SbP2 (P21/m) | LDA | density of states within about 0.2 eV of the Fermi energy: 0.392 states/eV per atom
CdZnTe₂ (cadmium zinc telluride) (P-4m2, No. 115), neutral Cd vacancy (V_Cd), 32 atoms/cell | PBE (remark: doubtful: the moment doesn't fit the electron count, so bands are partly filled on this k-mesh) | net spin magnetization integrated over the cell: 0.722 μ_B | largest on-site spin moment: 0.096 μ_B
Hf₂CO (R-3m, No. 166), (10-10) facet, 3.7 Å thick layer | PBEsol | density of states within about 0.2 eV of the Fermi energy: 0.644 states/eV per atom
KNaTaNbO6 (F-43m) | PBE | V/N: 12.8 Å3/atom
SiGe (Cm), Ga substituting for Si (site 4 of 5), 1 in 15 | PET-OMAD-S (machine-learned potential) | ΔE_sub: 0.22 eV
Ge₂SSe (P2₁/m, No. 11) | rev-vdW-DF2 | m_e*: 0.25 m0
MoSSe (Cm, No. 8), freestanding sheet, layer count 2 | r2SCAN+D3(BJ) (remark: doubtful) | electron affinity χ: 4.16 eV
Hf₂NbN₃ (hafnium niobium nitride) (P-3m1, No. 164), Nb-site Sb (Sb_Nb), 1/4 substitution | PBE | ΔE_sub: 5.84 eV
calcium fluoride (Fm-3m, No. 225), (110) facet, 9.4 Å thick layer | HSE06@PBE | ionization potential (IP): 8.41 eV [observed: CaF2 (Fm-3m): ionisation energy = 11.96 eV (printed as work function, counted from valence band top)]
AuReO₄ (gold rhenium oxide) (I4₁/a, No. 88) | LDA (remark: doubtful: it includes the strain energy of another functional's geometry) | formation energy per atom: -1.25 eV/atom
zinc metasilicate ilmenite, neutral antisite Zn on the Si sublattice (Zn_Si), 40 atoms/cell | PBE | net spin magnetization integrated over the cell: 2 μ_B | largest on-site spin moment: 0.214 μ_B
KCuBi₂O₆ (potassium copper bismuth oxide) (R32, No. 155) | PBEsol (remark: doubtful: it includes the strain energy of another functional's geometry) | mixing energy relative to CuBiO₃ and KBiO₃ in the R-3c structure: 79.03 meV atom⁻¹